{"formula": "hexagonal CuZr6P2", "sg": "P-62m", "xc": "r2SCAN", "phonon-limited basal-plane resistivity at room temperature [μΩ cm]": 112.7, "phonon-limited resistivity along the c axis at room temperature [μΩ cm]": 44.63, "electron-phonon mass enhancement parameter λ": 0.639, "electron mean free path at room temperature [nm]": 2.411}
{"formula": "hexagonal InTi6Sb2", "sg": "P-62m", "xc": "PBEsol", "single-crystal elastic constant C33 [GPa]": 141.2, "single-crystal elastic constant C44 [GPa]": 57.42, "ν_VRH": 0.341, "isotropic aggregate VP [km s⁻¹]": 5.239, "S-wave velocity of the polycrystalline material [km s⁻¹]": 2.573, "elastic-constant Debye temperature TD [K]": 325.6}
{"formula": "hexagonal GaNiLa", "sg": "P-6m2", "xc": "r2SCAN", "formation energy from the elements [eV per atom]": -0.53}
{"formula": "tetragonal Bi4Sr3BaCs4", "sg": "I-42m", "xc": "HSE06", "calculated band gap [eV]": 1.18}